clean InSb (110), reaction Zn(CH3)2(g) → ZnCH3* + CH3* (dissociative adsorption; ZnCH3 goes to the Sb atom and CH3 to the In atom) at two bonded surface atoms (bare In and bare Sb), 1.80 nm² cell
functional: r2SCAN+rVV10
Bader charge of the reacting Sb atom at the transition state: -0.63 e
Bader charge of the reacting In atom at the transition state: 0.62 e
Bader charge of the reacting Zn atom at the transition state: 0.72 e
Bader charge of the reacting C atom at the transition state: -0.46 e